With r²SCAN, we obtain for Mn$_{2}$Sb in P4/nmm, tetragonal (opposite spins on successive (100) layers) (remark: doubtful: a label or description may not fit the structure that was computed) a maximum spin magnetic moment on a single atom of 3.178 μ_B. Measurements on Mn2Sb (Cu2Sb type, P4/nmm) find an ordered moment of 3.87 μB (for Mn, M(II) site).

With GGA-PBEsol, we obtain for InGaN$_{2}$ in Cm, monoclinic (-1% axial strain in the [010] direction) a strain energy of 0.849 meV atom⁻¹ and a uniaxial stress (tension positive) of -2.047 GPa.